Calculations on ordered Sn₀.₂₅Si₀.₇₅O₂ (P3) with DFT (PBEsol) yield an electron effective mass m* of 0.75 m₀.
With MACE-MPA-0 (machine-learned potential), we obtain for PtCuTi (F4̄3m) a lowest Γ-point phonon frequency excluding acoustic modes (imaginary reported as negative) of 107.7 cm-1.
With PET-OMat-S+D3(BJ) (machine-learned potential), we obtain for AuScBr₄ (C2/m) a lowest Γ-point phonon frequency excluding acoustic modes (imaginary reported as negative) of -42.55 cm-1.
Calculations on Ta₃VO₁₀ (Pm) with DFT (r2SCAN) yield an electron effective mass m* of 2.55 m₀.